a mean-field microkinetic model on r2SCAN+rVV10//rev-vdW-DF2 (worse than guessing on published processes) predicts that molybdenum thermal ALD on the Mo(110) surface by alternating Mo(C6H6)2 and HCOOH pulses (doses: 10 Pa for 2 s then 100 Pa for 10 s, with 5 s purges) (remark: this model missed its lab check; the model has no sink for the precursor's carbon, so any that stays limits growth; saturation is unsure, as dense layers rebuild the surface; unlimited, CVD-like growth from an endless supply of gas, with solid C favoured; may be a numerical spike) has a net Mo atom uptake per ALD cycle at 400 °C of 63 atoms/nm².